## C6H14Cl2CuN6O4 (P21/c)
r²SCAN+rVV10 results
magnetic moment: 0.03 μB/atom

## Sc2Mg2CuAuZn2 (P-4m2)
DFT (r2SCAN) results
electrons per atom (filled shells, Zn 3d): 10
band centre from the Fermi level (filled shells, Zn 3d): -7.43 eV

## K4Hf5O12 (potassium hafnium oxide) (P-3m1)
DFT (r2SCAN) results
shear modulus: 65.6 GPa
Young's modulus: 171 GPa
Poisson ratio: 0.31
density: 6.85 g/cm³
hydrostatic bulk modulus: 147 GPa
universal anisotropy index: 0.57

## LiBaNdS3 (Pnma)
r²SCAN+rVV10 results
electron effective mass: 0.50 m_e

## VPN3 (Amm2)
DFT (r2SCAN) results
permittivity at 633 nm (ε1): 6.1
permittivity at 633 nm (ε2): 5.7

## rock-salt strontium telluride
r²SCAN+rVV10 results
mean Bader basin volume (Sr): 20.6 Å³
mean Bader basin volume (Te): 53.4 Å³

## TaVW2 (F-43m)
DFT (r2SCAN) results
unscreened plasma energy of free electrons: 7.42 eV
lowest plasmon: 15.51 eV
sunlight absorbed by an opaque piece: 37 %
daylight through a 10 nm film: 19 %
mean interband ε2 from 800 to 2500 nm: 23

## Sb4SiTe7 (P-3m1)
r²SCAN+rVV10 results
distance to the next valence band: 0.21 eV

## EuAg2Te2 (europium silver telluride) (P-3m1)
r²SCAN+rVV10 results
electron mass (in the ab plane): 0.12 m_e
electron mass (along c): 0.089 m_e

## LaIrIn (Pnma)
DFT (r2SCAN) results
elastic constant (C11): 136 GPa
elastic constant (C12): 85.9 GPa
elastic constant (C13): 68.2 GPa
elastic constant (C22): 125 GPa
elastic constant (C23): 103 GPa
elastic constant (C33): 151 GPa

## K3LaNd2O6 (C2/m)
DFT (r2SCAN) results
electron mass (at 20° from c): 0.70 m_e
electron mass (along b): 0.75 m_e
electron mass (at 9° from [101]): 0.83 m_e

## intermetallic Sc11Pt4Au9 (Cmmm)
DFT (r2SCAN) results
states at the Fermi level per eV per atom of its element (Sc 3d): 0.82
states at the Fermi level per eV per atom of its element (Pt 5d): 0.12
states at the Fermi level per eV per atom of its element (Au 5d): 0.089

## Ba2CuNpS5 (barium copper neptunium sulfide) (Cmc21)
r²SCAN+rVV10 results
electron effective mass: 6.30 m_e

## HfTiNiRh (F-43m)
DFT (r2SCAN) results
states at the Fermi level: 0.99 per eV per atom

## PS5Cl (P1)
r²SCAN+rVV10 results
hole mass (at 12° from c): 1.1 m_e
hole mass (at 22° from [111]): 2.9 m_e
hole mass (at 11° from [1−10]): 9.2 m_e

## Zr5Te4 (zirconium telluride) (I4/m)
DFT (r2SCAN) results
permittivity at 633 nm (ε1): -0.88
permittivity at 633 nm (ε2): 13